Calculated properties

RPBE//rev-vdW-DF2 gives *CH₃CCH₂N(CH₃)CH₃ → *N(CH₃)₂ + *CH₃CCH₂ on the Al-terminated (101̄1) facet of Ni₂Al₃ an activation energy (Ea) relative to the adsorbed reactant state of 0.68 eV.
rev-vdW-DF2 predicts that an ordered monolayer of the carboxylic acid C13H26O2 (R-COOH → RCOO* + ½ H2, R = dodecyl) on bare ZrN(100) (3.18 molecules per nm², 1 per cell) has a number of gauche defects in the tails of 0 per cell, an average number of bonds to the surface of 2 per molecule and a bond length ⟨r(O_mol–Zr_surf)⟩ of 2.21 Å.
DFT-HSE06 predicts that Lu on Hf's site next to Si on Hf's site in monoclinic HfO2 (P21/c) (charge 0, spin 1/2, about C1 symmetry, nucleus: O with 3 Hf at 2.05 to 2.12 Å, 2.72 Å from the atom with the most spin) (remark: a lower, rearranged state exists) has a site-projected net spin of p character (PAW sphere) of 0.013 electrons.
B2GP-PLYP-D3(BJ)//ωB97X-D3(BJ) predicts that the gas-phase dissociative ionization e⁻ + MnCp(CO)(N2) → Mn(CO)(N2)⁺ + Cp + 2 e⁻ (remark: not checked against measurements; a ground state's spin is unsure; spin-contaminated) has a minimum energy thermochemically required for the reaction at 0 K of 9.56 eV.
DFT-HSE06 gives a Re-on-Si substitution (Re_Si) in low quartz (silica) (charge +1, spin 1, about C2 symmetry, nucleus: O with 1 Si at 1.66 Å and 1 Re at 1.82 Å, 1.82 Å from the atom with the most spin, mean of 2 alike) an isotropic hyperfine interaction with the oxygen-17 nucleus of -4.51 MHz, a ¹⁷O dipolar hyperfine coupling T (A∥ = a_iso + 2T) of 5.66 MHz, an oxygen-17 quadrupole coupling constant (QCC) of -4.92 MHz, a η of 0.35, an atomic spin population (Voronoi partitioning) of 0.131 electrons and a spin-up minus spin-down s occupation in the atom's PAW sphere of 0.001 electrons.
r²SCAN+rVV10 gives the TiN/o-Hf₀.₅Zr₀.₅O₂/TiN stack in short circuit ((001)-oriented Pca2_1 film, Ti-terminated (111) electrodes) (8 cation planes thick, ordered alloy, rock-salt TiN strained to fit the film, abrupt single-domain model, polarization counted from cubic fluorite, with 1/2 O added and 1/2 H added for each outermost cation at its top interface, polarized toward the top interface, at the interface that the polarization points away from) (remark: not checked against measurements) a distance along the interface normal from the film's last cations to the 1st electrode layer of 2.78 Å, an intralayer buckling of the electrode's 1st layer of 0.14 Å, a Bader charge per unit area of the electrode half nearer the interface of 6.17 e/nm², an average net Bader charge of the outermost O in the film of -1.40 e and a maximum height of the film's O atoms above its outermost cation plane of 1.67 Å.
r²SCAN+rVV10 predicts that a gain peak (mostly the C-H stretch of CH3 bonded to N; the higher in wavenumber of 2 such) in the infrared difference spectrum (after less before, reacting groups only, field normal to the surface, 20 cm-1 line width) of the step Ge-H* + Hf(NEtMe)4 → Ge-NEtMe* + HfH(NEtMe)3 on hydrogen-terminated germanium (100)-(2×1) with one hydrogen atom at each end of every dimer (1.3 nm² cell) (remark: the product may have lower forms) has a harm. freq. of 3030 cm^-1.
HSE06 ΔSCF on r²SCAN+rVV10 geometries gives an I atom (in H2ISi; bonded to Si) of reacted SiH2I2 (split into H2ISi (on N) and I (with no bond to the surface)) on dimerized Si(100) (2×1) fully covered by NH₂/H pairs, one per dimer, with the NH₂ groups in line along one side of the row (coverage 0.85 per nm²) (remark: its lab check passed, but had no case like this; other products may be lower) an EB(I 3d5/2) (adsorbate-free surface E_vac = 0, calibrated to one experimental line) of 624.91 eV.
DFT (LDA) predicts that polar orthorhombic (Pca21) HfO₂ with Sc on 12.5% of the cation sites and compensating vacancies on 3.12% of the O sites ((001) film at +2% biaxial strain, one quasi-random Hf28Sc4O62 cell, uniform polarization reversal through the tetragonal structure) (remark: the same calculation in r2SCAN+rVV10 missed its lab check; the tetragonal structure is distorted; real films switch at far lower fields) has an intrinsic Ec from the steepest slope of the path (forward) of 27.5 MV/cm and a homogeneous-switching coercive field from the path's steepest slope, backward of 11.4 MV/cm.
rev-vdW-DF2 gives CCH₂CHCCCHCHC/Ir(100) a shortest C-Ir distance (adsorbate C, surface Ir) of 1.86 Å and a maximum C-C bond length within the adsorbate of 1.53 Å.
r²SCAN+rVV10 gives polar orthorhombic ZrO₂ (space group Pca2_1) with 3.12% of the cations replaced by Ba and 3.12% by Mo (stress-free, one quasi-random Zr30BaMoO64 cell, single domain, axis 1 the long one and 3 along the polarization as counted from fluorite) (remark: not checked against measurements) a piezoelectric stress constant e33 of -2.23 C/m², a piezoelectric stress constant e31 of -3.01 C/m², a piezoelectric stress constant e32 of -2.17 C/m², a piezoelectric stress constant e15 of -0.34 C/m² and a piezoelectric stress constant e24 of 0.87 C/m².
PBEsol + Landauer transport predicts that C at the Σ3 (112)[1-10] symmetric tilt grain boundary (coherent twin) in bcc W (interstitial, 2.71 solute atoms per nm²) (remark: the same calculation in r2SCAN missed its lab check on pure metals' clean boundaries; may not be converged) has a RA_doped − RA_clean of 0.164 fΩ m², an area-specific resistance of 1.13 fΩ m², an average reflection probability R of 50.9 % and a ballistic Landauer conductance per unit area of 0.4517 ×10¹⁵ S/m².
ωB97M-V/SMD//B3LYP-D4 gives the sixth intermediate in the aqueous cleavage of the Si-N bond of SiF2-NH in the ring SiF2NH(SiH2NH) (a cluster model of silicon nitride) by water (helped by H3PO4) (3 further explicit waters, etchant at 1 mol/L, associative path; at this point: adduct) a Wiberg bond order between the central Si and the leaving N of 0.35, a charge of the central Si in Knizia's intrinsic atomic orbital scheme of 1.93 e, an IAO charge on the leaving N of -0.97 e and a Wiberg bond index of the newly formed Si–O bond of 0.72.
DFT-r2SCAN gives Ge lattice diffusion in bcc Mo (remark: this method missed its lab check) a sum of migration energy and any defect formation energy of 4.20 eV.
harmonic transition-state theory on rev-vdW-DF2 predicts that the Langmuir–Hinshelwood step RuOF₄* + Si* → RuOF₃* + SiF* on the (0001) surface of Ru precovered with 11.8 Si per nm² (1.02 nm² cell) (remark: this method missed its lab check on clean surfaces' barriers; the surface itself rearranges; an adsorbed state may be short-lived; it may split as it lands; the layer has a lower arrangement that the search missed; the barrier may be too high, as the path starts above the reactants' lowest state; the layer rearranges into a higher form than its reference, and a lower one may exist; only an estimate, as no saddle converged; may be too fast, as any rise to the separated fragments isn't counted) has a lg(kf/s⁻¹) at 200 °C, site-normalised, unit coverages of -3.9, a lg(kf/s⁻¹) at 300 °C, site-normalised, unit coverages of -0.9 and a lg(kf/s⁻¹) at 400 °C, site-normalised, unit coverages of 1.1.
CCSD(T) with measured sublimation enthalpies gives the reaction Ni(tmeda)Cl2(g) + 2 Zn(C2H5)2(g) → Ni(s) + 2 Zn(C2H5)Cl(g) + 3/2 C2H4(g) + 1/2 C2H6(g) + 2 C2H2(g) + 2 HCN(g) + 11/2 H2(g) (tmeda: tetramethylethylenediamine) a 298 K reaction enthalpy of 7.95 eV.